Calculated properties

scandium trialuminide (111) on lithium fluoride (110) by r2SCAN+rVV10 with HSE06 band edges → barrier height ΦBn 5.06 eV